| crystal | space group | system | functional | result |
|---|---|---|---|---|
| sigma-phase Ta$_{2}$Al | - | - | PBE | DOS near E$_{F}$ (about ±0.4 eV) 0.621 states/eV per atom |
| ordered NiSi$_{0.25}$Ge$_{0.75}$ | Pm, #6 | at 1.5 GPa | PET-OMAD-S (machine-learned potential) | cell volume per atom 12.7 Å3/atom |
| Sr$_{2}$TiRuO$_{6}$ | I4/m, #87 | - | PBE | spin polarization near the Fermi level -99.62 %; highest spin magnetic moment among all atomic sites 1.063 μB |
| ordered Cs$_{0.5}$Rb$_{0.5}$I | P$\bar{3}$m1, #164 | - | PBE | calculated electronic band gap 3.76 eV |
| SrLiSn | P63/mmc | - | PBEsol | theoretical density 4.320 g/cm³; avg. NN distance r$_{NN}$ 3.085 Å; a-axis lattice constant 5.057 Å; c lattice constant 14.80 Å; average nearest-neighbor distance at the 7-coordinate Li site 3.222 Å |
| C3Si5 | P3m1 | - | PBEsol | theoretical density 2.965 g/cm³; avg. NN distance r$_{NN}$ 1.887 Å; a-axis lattice constant 3.151 Å; c lattice constant 11.49 Å; average nearest-neighbor distance at the 4-coordinate C site 1.878 Å |
| GaAlN2 | R-3m | - | GW (G₀W₀@PBE) | calculated lowest direct bandgap 3.895 eV |
| ordered Mo$_{0.75}$W$_{0.25}$Se$_{2}$ | Imm2, #44 | +3.6% biaxial strain in the (010) plane | GFN1-xTB (tight binding) | electron effective mass m* 0.93 m_0 |